Crystal & Symmetry & Theory & Result \\
\hline
Co$_{7}$Nd$_{5}$BH$_{9}$ & P4/nmm & DFT-r2SCAN & density 6.73 g/cm³; energy above competing phases 36 meV/atom; states at Fermi level 0.47 per eV per atom \\
Rh$_{2}$TiYH$_{12}$ & R$\bar{3}$m & DFT-r2SCAN & density 4.98 g/cm³; energy above competing phases 154 meV/atom; cohesive energy 3.18 eV/atom; states at Fermi level 0.19 per eV per atom \\
InTiSrSi$_{2}$ & P4$_{2}$/mmc & DFT-r2SCAN & density 4.79 g/cm³; energy above competing phases 252 meV/atom; cohesive energy 4.02 eV/atom; states at Fermi level 0.63 per eV per atom \\
Au$_{3}$Mn$_{2}$Si & P2$_{1}$/m & DFT-r2SCAN & density 11.21 g/cm³; cohesive energy 3.76 eV/atom; states at Fermi level 0.264 per eV per atom \\
Co4Rh5Pt & Amm2 & DFT-r2SCAN & density 12.03 g/cm³; energy above competing phases 46 meV/atom; cohesive energy 5.19 eV/atom; states at Fermi level 0.73 per eV per atom \\
BiY$_{2}$O$_{5}$ & P2$_{1}$/c & r2SCAN+rVV10 & density 6.75 g/cm³; energy above competing phases 31 meV/atom; cohesive energy 6.09 eV/atom \\
Cr$_{3}$TeSe$_{2}$ & P6$_{3}$/mmc & r2SCAN+rVV10 & density 6.02 g/cm³; energy above competing phases 61 meV/atom; cohesive energy 3.75 eV/atom; states at Fermi level 0.36 per eV per atom \\
AlTi$_{2}$Ho & Cmcm & DFT-r2SCAN & density 5.69 g/cm³; energy above competing phases 94 meV/atom; states at Fermi level 0.82 per eV per atom \\